Simulation summary

WMoS4 (space group P-6m2), +1% biaxial strain in the (0001) plane by PET-OMat-S+D3(BJ) (machine-learned potential) -> strain energy per atom 2.899 meV/atom, mean in-plane normal stress in the tension-positive convention 2.604 GPa
Cd2ZnTe3 (space group I-4m2, no. 119), -3% biaxial strain in the (001) plane by GGA-PBE (remark: doubtful) -> strain energy per atom 9.289 meV/atom
RbKH4N2 (space group Pm, no. 6), +1.5% uniaxial strain along [100], other dimensions held by DFT-LDA -> strain energy per atom 0.187 meV/atom, longitudinal stress in uniaxial tension (+) or compression (−) 0.593 GPa
IrPt2 (space group Immm), +3% biaxial strain in the (001) plane by PET-OMAD-S (machine-learned potential) -> strain energy per atom 39.15 meV/atom, mean in-plane normal stress in the tension-positive convention 14.11 GPa
In2ScGaO6 (space group R3, no. 146), -2.4% uniaxial strain along [11-20] by GGA-PBE -> strain energy per atom 4.415 meV/atom, longitudinal stress in uniaxial tension (+) or compression (−) -4.668 GPa
PbSrNb2O6 (space group P4/mmm, no. 123), +2.4% biaxial strain in the (001) plane, other dimensions held by PET-OMAD-S (machine-learned potential) -> strain energy per atom 19.54 meV/atom, mean in-plane normal stress in the tension-positive convention 9.476 GPa
Ge5Si (space group Imm2), +1% biaxial strain in the (001) plane by Tersoff (force field) -> strain energy per atom 2.091 meV/atom, mean in-plane normal stress in the tension-positive convention 1.494 GPa
Mg3ZnO4 (space group Pm-3m, no. 221), +2.25% shear strain between [001] and [110] by rigid-ion Morse (force field) -> strain energy per atom 1.626 meV/atom, shear component of the stress tensor 2.462 GPa